DFT results

Crystal  Space group  System  Method  Remark  Result
β-Si3N4(0001) covered with NH2 (6.0 nm⁻²) and NH (6.0 nm⁻²)  -  band of the antisymmetric N-H stretch of NH2 bonded to Mo (mixed with the antisymmetric N-H stretch of weakly hydrogen-bonded NH2 bonded to Si; one mode per cell) at the reacting site after the step N-MoF5* + NH3 → N-MoF4(NH2)* + HF (earlier: MoF6 binds at N-H and loses F as HF; one surface proton had also moved), A_cell = 1.5 nm²  rev-vdW-DF2  such values missed their lab check in r2SCAN+rVV10; the product may have lower forms  harmonic vibrational frequency 3507 cm-1
SiO2(101) (α-cristobalite, 4.9 single silanols/nm²)  -  band of the O-H stretch of OH bonded to B and Hf (mixed with the O-H stretch of weakly hydrogen-bonded OH bonded to Si; one mode per cell) at the reacting site after the step B-O-H* + HfCl4 → B-O-HfCl3* + HCl (earlier: BCl3 binds at O-H and loses Cl as HCl, then H2O replaces the grafted group's Cl with OH, releasing HCl (twice)), A_cell = 1.6 nm²  PBEsol  such values missed their lab check in r2SCAN+rVV10; the product may have lower forms  harmonic vibrational frequency 3663 cm-1
bare monoclinic HfO2 (-111) slab  -  band of the symmetric C-H stretch of CH3 bonded to N (the lower in wavenumber of 2 such; 2 modes per cell) at the reacting site after the step SiMe2(NMe2)2 → SiMe2(NMe2)* + NMe2*, A_cell = 1.3 nm²  rev-vdW-DF2  such values missed their lab check in r2SCAN+rVV10; the product may have lower forms  mean harmonic wavenumber weighted by IR intensity 2828 cm-1
Si(111), with one H on each top Si atom  -  band of the torsion of CH3 bonded to N (mixed with the Hf-N stretch of N bonded to two C and Hf; torsion of CH3 bonded to C; one mode per cell) at the reacting site after the step Si-H* + Hf(NEtMe)4 → Si-Hf(NEtMe)3* + HNEtMe, 1.2 nm² cell  rev-vdW-DF2  the product may have lower forms  harmonic vibrational frequency 293 cm-1
clean Mo(110)  -  band of the up-and-down vibration of H bonded to three Mo (mixed with the in-plane vibration of H bonded to three Mo; one mode per cell) at the reacting site after the step SiHMe3 → SiMe3* + H*, A_cell = 1.1 nm²  PBEsol  such values missed their lab check in r2SCAN+rVV10; the product may have lower forms  harmonic vibrational frequency 1237 cm-1
amorphous InGaZnO4 with a surface OH density of 6.9 nm⁻²  -  band of the Ga-O stretch of OH bonded to Ga and W (mixed with the antisymmetric W-F stretch of F bonded to W; Ga-F stretch of F bonded to Ga and W; one mode per cell) at the reacting site before the step O-WF5* + H2O → O-WF4(OH)* + HF (earlier: WF6 binds at O-H and loses F as HF), A_cell = 1.2 nm²  r2SCAN+rVV10  such values missed their lab check in r2SCAN+rVV10; one small patch, and a learned potential made the glass  harmonic vibrational frequency 589 cm-1
GaN(10-10) passivated with one NH2 group on every outermost Ga and one H atom on every outermost N  -  band of the scissor of NH2 bonded to Ga (2 modes per cell) at the reacting site after the step N-H* + HfCl4 → N-HfCl3* + HCl, A_cell = 1.0 nm²  PBEsol  the product may have lower forms  mean harmonic wavenumber weighted by IR intensity 1529 cm-1
pristine α-Al2O3(0001)  -  gain peak (mostly the rock of CH3 bonded to N; the 3rd highest in wavenumber of 4 such) in the infrared difference spectrum (after less before, reacting groups only, field normal to the surface, 20 cm-1 line width) of the step SiMe2(NMe2)2 → SiMe2(NMe2)* + NMe2*, A_cell = 1.4 nm²  r2SCAN+rVV10  such values missed their lab check in r2SCAN+rVV10; other bonds also changed, which the equation doesn't show; the product may have lower forms  harmonic vibrational frequency 1195 cm-1
clean Ru(0001)  -  band of the Al-O stretch of O bonded to Al, C and Ru (one mode per cell) at the reacting site after the step AlMe2(OiPr) → AlMe(OiPr)* + Me*, A_cell = 1.0 nm²  PBEsol  such values missed their lab check in r2SCAN+rVV10; the product may have lower forms  harmonic vibrational frequency 492 cm-1
La2O3(0001) (hexagonal, hydroxylated, 10.0 OH/nm²)  -  band of the bend of OH bonded to three La (the 3rd highest in wavenumber of 4 such; 3 modes per cell) at the reacting site after the step O-H* + O-HfCl3* → (O)2HfCl2* + HCl (earlier: HfCl4 binds at O-H and loses Cl as HCl), A_cell = 1.2 nm²  rev-vdW-DF2  such values missed their lab check in r2SCAN+rVV10; one of several forms of this termination; the product may have lower forms; less sure, as it couples to atoms that were held  mean harmonic wavenumber weighted by IR intensity 513 cm-1
clean Ir(111)  -  band of the symmetric W-Cl stretch of Cl bonded to Ir and W (one mode per cell) at the reacting site after the step WCl5 → WCl4* + Cl*, A_cell = 1.0 nm²  rev-vdW-DF2  such values missed their lab check in r2SCAN+rVV10; the product may have lower forms  harmonic vibrational frequency 304 cm-1
zinc-blende GaAs  F-43m  Be on Ga's site next to Si on Ga's site, charge 0, Cs symmetry, local vibrational mode: the highest of 6  RPBE at r2SCAN's lattice  -  harmonic vibrational frequency (64-site supercell, single k-point) 523 cm-1